First-principles data

| Formula | Space group | Case | Method | Remark | Result |
|---|---|---|---|---|---|
| HfO2/SiO2 on Si(001) (model 2) | - | O atom (bonded to 2 Si at 1.61 Å with an angle of 131°; 2.9 Å into the amorphous SiO2 from the SiO2/HfO2 interface nearest the channel's lower face) in a stack | HSE06 ΔSCF | atoms' shifts narrowly missed their lab check; one small model of the interface | O 1s core-level shift relative to the mean binding energy inside the amorphous SiO2 on the channel's top face -0.62 eV |
| 2H-WSe2 | P63/mmc | Co on W's site | HSE06 hybrid DFT | this charge state isn't settled | distance between Co and its nearest neighbor Se in the 0 charge state 2.52 angstrom; off-centre displacement of the Co atom at charge 0 0.10 angstrom; distance between Co and its nearest neighbor Se in the -1 charge state 2.38 angstrom; off-centre displacement of the Co atom at charge -1 0.08 angstrom; distance between Co and its nearest neighbor Se in the -2 charge state 2.51 angstrom; off-centre displacement of the Co atom at charge -2 0.03 angstrom |
| amorphous silicon oxyfluoride (SiOF) whose F atomic fraction is 7% (represented by Si36F8O68) | - | one Ar atom | PBE0-D3(BJ) on r²SCAN+rVV10 geometries | not checked against measurements; the glass is a bond-switching model | solution energy E_sol at the lowest-energy site (gas-phase reference, negative = bound, median over 5 simulation cells) -0.23 eV |
| the gas-phase oxidative addition Rh(CH2CHCH2)(CO)2 + NH3 → RhH(CH2CHCH2)(NH2)(CO)2 | - | - | ωB97X-D3(BJ) | - | singlet TS entropy relative to isolated reactants (T = 298 K, p = 1 bar) -148.9 J/(mol K); vibrational zero-point component of Δ‡H on the singlet PES referenced to the separated reactants -2.3 kJ mol⁻¹ |
| reaction Rh(CH2CHCH2)3(g) + 51/4 O2(g) → Rh(s) + 9 CO2(g) + 15/2 H2O(g) | - | - | rev-vdW-DF2 | this method missed its lab check, putting depositions too far uphill | electronic reaction energy ΔEr -54.43 eV; free energy of reaction, ΔGr, at 200 °C and a partial pressure of 1 bar for each gas -55.64 eV; free energy of reaction, ΔGr, at 300 °C and a partial pressure of 1 bar for each gas -55.97 eV; free energy of reaction, ΔGr, at 400 °C and a partial pressure of 1 bar for each gas -56.30 eV |
| transition state of the gas-phase reaction Zr(N(CH3)2)4 + SiH(NH2)3 → ZrH(N(CH3)2)3 + Si(NH2)3(N(CH3)2) | - | singlet path; second reactant: a molecular model of a hydride on nitride; surface modeled: silicon nitride | ωB97X-D3(BJ) | another of the model's groups binds in the highest saddle, which may lie too low | bond-forming Si···N distance 1.90 angstrom; MBO of the forming Si–N bond 0.76 |
| clean (110) surface of RuAl | - | Cl atom (bonded to Si, and to Ru of the surface; one of 2 alike) of intact adsorbed SiMe2Cl2, coverage = 1.00/nm2 | PBEsol ΔSCF on r²SCAN+rVV10 geometries | its lab check passed, but had no case like this; at best metastable, as a reacted form is lower | Fermi-referenced Cl 2p3/2 XPS binding energy calibrated to a single measured peak 200.37 eV |
| the aqueous reaction HF + H8O6Si4 (SMILES O[Si]1(O)O[SiH2]O[SiH2]O[SiH2]O1) → SiF(OH)2(OSiH2OSiH2OSiH2OH) | - | undissociated molecules at 1 mol/L in pure water, no explicit solvent | ωB97M-V/C-PCM//B3LYP-D4 | checked against only a few measurements | ΔG_rxn at 25 °C -3.5 kJ mol⁻¹ |